monoclinic Ga₂O₃, Al-for-Ga substitution complexed with a vacant O site (Al_Ga–Va_O), on the Ga site with 6 O neighbours at a mean 2.00 Å and the O site with 4 Ga neighbours at a mean 2.01 Å, net spin 0 μB at charge +2 and 1 μB at charge +1, in a metastable form at charge +1 by DD-r2SCAN (remark: one charge is never the lowest (negative U); it has rearranged away from the named sites; the pair isn't bound at some charges) -> mass-weighted displacement ΔQ between the charge states (+2/+1) 2.98 amu^½ Å, largest displacement of an atom between the charge states (+2/+1) 0.18 Å
bare hexagonal La₂O₃(0001) surface, F atom (in F4S; bonded to S, and to La of the surface; F-S 1.85 Å, F-surface La 2.73 Å) of reacted SF6 (split into F4S (on La) and 2 × F (on La)), coverage 0.83 per nm² by r2SCAN on r2SCAN+rVV10 geometries (remark: other products may be lower) -> Bader charge of F (ground state) -0.68 e
monoclinic HfO₂ (P2₁/c), F-for-O substitution complexed with an In-for-Hf substitution (F_O–In_Hf), on the O site with 3 Hf neighbours at a mean 2.08 Å, net spin 1 μB at charge -1 and 0 μB at charge -2 by hybrid DFT (HSE06) (remark: one charge is never the lowest (negative U); it has rearranged away from the named sites; one vibration describes it poorly; the host also self-traps holes; from an extrapolated curve; such barriers missed their lab check, and real ones can be far lower) -> Marcus capture barrier (hole capture at charge -2) 0.87 eV
wurtzite GaN (0001) slab model (space group P63mc, 7 cation layers, no substrate), 2×2 cell, with 3 × (OH⁻ added on the positive face and H⁺ added on the negative face) per 35 Å² cell by r2SCAN+rVV10 (remark: not checked against measurements) -> mean cation Bader charge in cation layer 7 (counted from the polarization's positive face) 1.63 e
a bilayer of GaSe-type GaInS2 (S-Ga-In-S from the bottom) on ZrS2 in AbC CaaC stacking, sites lettered from the bottom, anions in capitals, strained to a common lattice by HSE06-D3(BJ) on r2SCAN+rVV10 geometries (remark: not checked against measurements) -> electrostatic potential step (vacuum above minus below) -358.4 mV
CdTe, P-for-Cd substitution (P_Cd) by hybrid DFT (HSE06) (remark: a further charge may be stable) -> highest stable charge 1 e, lowest stable charge 0.00 e
amorphous Ga-Zn oxide (Ga:Zn = 1:1), O atom (bonded to 1 Ga and 2 Zn at 1.83 to 1.98 Å), defect-free, quenched sample 4 by HSE06 on r2SCAN geometries (remark: such values missed their lab check; a learned potential made the glass) -> quadrupole coupling C_Q of ¹⁷O 5.03 MHz
RhCl(CO)₂* dissociation to Rh(CO)₂* + Cl* on NH/Rh(211) with 7.5 NH species/nm², 1.07 nm² cell by r2SCAN+rVV10//rev-vdW-DF2 (remark: the same calculation in rev-vdW-DF2 missed its lab check on clean surfaces' barriers; the layer rearranges into a higher form than its reference, and a lower one may exist; an adsorbed state may be short-lived; the slab's lower magnetic state isn't used) -> activation barrier from the adsorbed reactant 0.00 eV
monoclinic ZrO₂ (P2₁/c), Al-for-Zr substitution complexed with an Al-for-Zr substitution (Al_Zr–Al_Zr), charge -1, spin 1/2, about C1 symmetry, nucleus: Zr with 7 O at 2.09 to 2.25 Å, 3.42 Å from the atom with the most spin by r2SCAN on HSE06 geometries (remark: this charge is never the stable one; the isotropic part lacks core polarization; in a test radical the isotropic part was over 25% off the all-electron value) -> axial ⁹¹Zr hyperfine coupling b (A∥ = a + 2b) -0.16 MHz
amorphous phase of In-Ga-Zn-O with 1:2:1 cation stoichiometry, Ga atom (bonded to 5 O at 1.86 to 2.08 Å), defect-free, quenched sample 5 by HSE06 on r2SCAN geometries (remark: such values missed their lab check; a learned potential made the glass) -> quadrupole coupling C_Q of ⁷¹Ga -16.3 MHz
amorphous phase of In-Ga-Zn-O with 3:1:1 cation stoichiometry, In atom (bonded to 6 O; 3.65 Å from the defect) at an O vacancy holding two H (charge 0; as two H on metals; the missing O was bonded to 2 In and 1 Ga; nearest metals In at 1.8 Å, Ga at 2.0 Å, In at 2.9 Å, Zn at 3.1 Å and In at 3.3 Å) by LAK on r2SCAN geometries (remark: such values missed their lab check, which had only other elements; a learned potential made the glass; includes a lasting rearrangement of the glass) -> quadrupole coupling C_Q of ¹¹⁵In 147 MHz
amorphous-phase Al₃O₃N, one N2 molecule, at one cell's bottleneck, in a ring of 5 Al, 1 N and 4 O atoms, centred 0.92 Å from the nearest atom of the undisturbed glass, closest contact N to O 2.19 Å by r2SCAN on r2SCAN+rVV10 geometries (remark: not checked against measurements; a learned potential made the glass; bonds of the glass change; for the intact gas, which may also react with the glass; the gas is partly an ion, which semilocal DFT favours; one of the path's saddles is unconfirmed, so the barrier may be too low) -> barrier to permeation (highest point of the easiest path through the glass, relative to the free gas) 4.51 eV, barrier to diffusion (highest point of the easiest path through the glass, relative to the lowest site) 2.54 eV